Calculated properties

LC-ωPBE-D3(BJ)/SMD//B3LYP-D4 with no outer waters run on the aqueous conversion of [Ni(NH2OH)(OH)(H2O)4]⁺ (octahedral, triplet, ligand bound by 1 amine N, protonated at O on N) to [Ni(NH2O)(H2O)5]⁺ (octahedral, triplet, ligand bound by 1 amine N), balanced by liquid water; ligand, in any protonation state: hydroxylamine (remark: not checked against measurements) finished: ΔG⦵ at 25 °C = 27.7 kJ mol⁻¹
LC-ωPBE-D3(BJ)/SMD//B3LYP-D4 with no outer waters run on aqueous conversion of [AsO2(C2O4)(OH)]²⁻ (distorted tetrahedral, singlet, ligand bound by 1 carboxyl O) to [As(C2O4)(OH)5]²⁻ (octahedral, singlet, ligand bound by 1 carboxyl O), balanced by liquid water; ligand, in any protonation state: oxalate (remark: not checked against measurements) finished: ΔG⦵ at 25 °C = 23.9 kJ mol⁻¹
LC-ωPBE-D3(BJ)/SMD//B3LYP-D4 with no outer waters run on aqueous conversion of [Ru(H2PO4)2(OH)(H2O)3] (octahedral, doublet, ligand bound by 2 phosphoryl O, protonated at phosphoryl O ×4) to [Ru(HPO4)(H2PO4)(H2O)3] (octahedral, doublet, ligand bound by 3 phosphoryl O, protonated at phosphoryl O ×3), balanced by liquid water; ligand, in any protonation state: phosphate (remark: not checked against measurements) finished: ΔG⦵ at 25 °C = 13.7 kJ mol⁻¹
ωB97M-V/SMD//B3LYP-D4 with no outer waters run on aqueous conversion of [Pd(CH2N5)(CH3N5)(OH)(H2O)] (square planar, singlet, ligand bound by 2 ring N, protonated at ring N) to [Pd(CH2N5)2(H2O)2] (square planar, singlet, ligand bound by 2 ring N), balanced by liquid water; ligand, in any protonation state: 5-aminotetrazolate (remark: not checked against measurements) finished: ΔG⦵ at 25 °C = 2.6 kJ mol⁻¹
LC-ωPBE-D3(BJ)/SMD//B3LYP-D4 with no outer waters run on aqueous conversion of [ScF3(OH)(H2O)2]⁻ (distorted octahedral, singlet) to [ScF3(OH)]⁻ (tetrahedral, singlet), any H2O consumed or released counted as liquid water (remark: not checked against measurements) finished: ΔG⦵ at 25 °C = -0.9 kJ mol⁻¹
r2SCAN-D4/SMD//B3LYP-D4 with no outer waters run on aqueous conversion of [TiCl5(H2O)]²⁻ (octahedral, doublet) to [TiCl5]²⁻ (trigonal bipyramidal, doublet), any H2O consumed or released counted as liquid water (remark: not checked against measurements) finished: ΔG⦵ at 25 °C = 8.0 kJ mol⁻¹
PBE0-D3(BJ)/SMD//B3LYP-D4 with no outer waters run on aqueous conversion of [Ga(C5H8NO2)(H2O)4]²⁺ (octahedral, singlet, ligand bound by 1 amine N and 1 carboxyl O) to [Ga(C5H9NO2)(OH)(H2O)4]²⁺ (octahedral, singlet, ligand bound by 1 carboxyl O, protonated at amine N), balanced by liquid water; ligand, in any protonation state: L-prolinate (remark: not checked against measurements) finished: ΔG⦵ at 25 °C = 2.5 kJ mol⁻¹
r2SCAN-D4/SMD//B3LYP-D4 with no outer waters run on aqueous conversion of [La(C6H4O2)(OH)(H2O)4] (distorted pentagonal bipyramidal, singlet, ligand bound by 2 phenolic O) to [La(C6H4O2)(OH)(H2O)5] (dodecahedral, singlet, ligand bound by 2 phenolic O), balanced by liquid water; ligand, in any protonation state: catecholate (remark: not checked against measurements) finished: ΔG⦵ at 25 °C = 6.6 kJ mol⁻¹
ωB97M-V/SMD//B3LYP-D4 with no outer waters run on aqueous conversion of [NiF(H2O)5]²⁺ (octahedral, doublet) to [Ni(HF)(OH)(H2O)4]²⁺ (octahedral, quartet), any H2O consumed or released counted as liquid water (remark: not checked against measurements) finished: ΔG⦵ at 25 °C = 7.1 kJ mol⁻¹
ωB97M-V/SMD//B3LYP-D4 with no outer waters run on the aqueous conversion of [Fe(C3H3O4)(H2O)5]⁺ (octahedral, quintet, ligand bound by 1 carboxyl O, protonated at carboxyl O) to [Fe(C3H3O4)(H2O)3]⁺ (trigonal bipyramidal, quintet, ligand bound by 2 carboxyl O, protonated at carboxyl O), balanced by liquid water; ligand, in any protonation state: malonate (remark: not checked against measurements) finished: ΔG⦵ at 25 °C = 9.7 kJ mol⁻¹
ωB97M-V/SMD//B3LYP-D4 with no outer waters run on aqueous conversion of [Mn(C2H5NO2)(OH)(H2O)4]²⁺ (octahedral, quintet, ligand bound by 1 carboxyl O, protonated at amine N) to [Mn(C2H5NO2)(OH)(H2O)3]²⁺ (octahedral, quintet, ligand bound by 2 carboxyl O, protonated at amine N), balanced by liquid water; ligand, in any protonation state: glycinate (remark: not checked against measurements) finished: ΔG⦵ at 25 °C = 19.6 kJ mol⁻¹
ωB97M-V/SMD//B3LYP-D4 with no outer waters run on the aqueous conversion of [Ba(C3H2O4)(OH)(H2O)5]⁻ (distorted capped trigonal prismatic, singlet, ligand bound by 1 carboxyl O) to [Ba(C3H2O4)(OH)(H2O)4]⁻ (capped octahedral, singlet, ligand bound by 2 carboxyl O), balanced by liquid water; ligand, in any protonation state: malonate (remark: not checked against measurements) finished: ΔG⦵ at 25 °C = -2.1 kJ mol⁻¹